Simulation summary

formula; system; functional; remark; result
gas-phase ion-pair formation e⁻ + PMe2(SiMe3) → PMe2⁻ + SiMe3⁺ + e⁻; -; r2SCAN-D4//ωB97X-D3(BJ); not checked against measurements; 0 K thermochemical limit for the reaction 8.66 eV
wet-etch step in which aqueous OH⁻ breaks the Ga-Sb bond of the GaSb cluster model GaCl2(H2O)-SbH2; 3 additional explicit water molecules, 1 M etchant, hydrolysis; LC-ωPBE-D3(BJ)/SMD//B3LYP-D4; "this method missed its lab check; the change with temperature is unreliable; the metal has fewer neighbors than in many solids, so may react far more easily than its film; the metal may hold too few waters; ωB97M-V's barriers on metals are below measured ones"; per-bond log10 TST rate (rate in s⁻¹) for 1 M etchant at T = 80 °C -2.6